Computed values

Formula	Method	Remark	Result
SnO₂(100) (P4₂/mnm)/MoTe₂(0001) (P6₃/mmc) stack	r2SCAN+rVV10 with HSE06 band edges	-	E_v(SnO₂) - E_v(MoTe₂) -3.33 eV; E_c(SnO₂) - E_c(MoTe₂) -1.69 eV
CuCrO₂(112̄0) (R3̄m)/Li₂PdO₂(011) (Immm) stack	r2SCAN+rVV10 with HSE06 band edges	-	E_v(CuCrO₂) - E_v(Li₂PdO₂) 1.06 eV; E_c(CuCrO₂) - E_c(Li₂PdO₂) 1.08 eV
P3221 SiO2(01-11) on R-3c AlF3(10-14)	r2SCAN+rVV10 with HSE06 band edges	-	E_v(SiO₂) - E_v(AlF₃) 3.12 eV; E_c(SiO₂) - E_c(AlF₃) 0.241 eV
I-42d CuGaS2(103) on Cmc21 Al4CO4(110)	r2SCAN+rVV10 with HSE06 band edges	-	E_v(CuGaS₂) - E_v(Al₄CO₄) 1.51 eV; E_c(CuGaS₂) - E_c(Al₄CO₄) -1.52 eV
LiTaO₃(112̄0) (R3c)/Gd₂O₃(110) (Ia3̄) stack	r2SCAN+rVV10 with HSE06 band edges	4f levels left out	E_v(LiTaO₃) - E_v(Gd₂O₃) -0.738 eV; E_c(LiTaO₃) - E_c(Gd₂O₃) -0.886 eV
R-3m CaCN2(01-12) on P3221 SiO2(10-10)	r2SCAN+rVV10 with HSE06 band edges	-	E_v(CaCN₂) - E_v(SiO₂) 2.72 eV; E_c(CaCN₂) - E_c(SiO₂) -0.293 eV
I4/mmm Ca4Sb2O(001) on I-42d MgGeP2(110)	r2SCAN+rVV10 with HSE06 band edges	-	E_v(Ca₄Sb₂O) - E_v(MgGeP₂) 0.795 eV; E_c(Ca₄Sb₂O) - E_c(MgGeP₂) 0.0741 eV
ZnSe(110) (F4̄3m)/Mg₃NF₃(100) (Pm3̄m) stack	r2SCAN+rVV10 with HSE06 band edges	-	E_v(ZnSe) - E_v(Mg₃NF₃) 1.50 eV; E_c(ZnSe) - E_c(Mg₃NF₃) -1.64 eV
SrBi₂Ta₂O₉(100) (Cmc2₁)/InGaP₂(001) (P4̄m2) [zincblende (100)] stack	r2SCAN+rVV10 with HSE06 band edges	-	E_v(SrBi₂Ta₂O₉) - E_v(InGaP₂) -2.69 eV; E_c(SrBi₂Ta₂O₉) - E_c(InGaP₂) -0.738 eV
TiP₂S₆(100) (Fdd2)/Si(100) (Fd3̄m) stack	r2SCAN+rVV10 with HSE06 band edges	-	E_v(TiP₂S₆) - E_v(Si) -1.39 eV; E_c(TiP₂S₆) - E_c(Si) -0.179 eV
TiNiSn(110) (F4̄3m)/InP(110) (F4̄3m) stack	r2SCAN+rVV10 with HSE06 band edges	-	E_v(TiNiSn) - E_v(InP) 0.811 eV; E_c(TiNiSn) - E_c(InP) 0.0240 eV
Pm-3m Rb3AuO(110) on Fd-3m Gd2Sn2O7(110)	r2SCAN+rVV10 with HSE06 band edges	4f levels left out	E_v(Rb₃AuO) - E_v(Gd₂Sn₂O₇) 3.02 eV; E_c(Rb₃AuO) - E_c(Gd₂Sn₂O₇) -0.566 eV